compound	space group	case	functional	remark	result
MoPtNi4	F-43m	neutral Ni vacancy, 24-atom cell, from the pure elements	DFT-PBEsol	-	defect formation energy 1.00 eV
Sn$_{3}$TeSe$_{8}$	R-3m, rhombohedral	-	sX-LDA	doubtful: the gap is so narrow that the bands may be crossed or inverted	calculated minimum direct band gap 0.882 eV
Pb$_{4}$SnS$_{2}$Se$_{3}$(11-20) surface	R-3m, rhombohedral	4.2 Å slab	DFT-r2SCAN	-	γ$_{surf}$ 0.20 J/m^2
La$_{2}$PdAl$_{6}$	P-3m1, trigonal	-	r²SCAN+SOC	doubtful: it includes the strain energy of another functional's geometry	ΔE$_{f}$ -0.55 eV per atom
Ca$_{3}$InGa	-	(001) film, film thickness ca. 8 Å, Miller indices {110} in the underlying tetragonal lattice, Ba substitution at the outermost Ca positions	DFT-HSE06	-	electron work function 2.39 eV
Y$_{2}$PdAg	P4/mmm, tetragonal	V$_{Pd}$[0], vs. pure elements, 32 atoms/cell	N12	doubtful: it includes the strain energy of another functional's geometry	defect formation energy 2.29 eV
CaBe2Ge2-type SrPd$_{2}$Sb$_{2}$	-	-	DFT (LDA)	-	N(E) within ~0.2 eV of E$_{F}$ 0.475 states/eV per atom
ordered Sr$_{0.25}$Ca$_{0.75}$Au	P4/mmm, tetragonal	H$_{i}$[0], vs. pure elements, 32 atoms/cell	MS-B86bl	doubtful: it includes the strain energy of another functional's geometry	defect formation energy 0.02 eV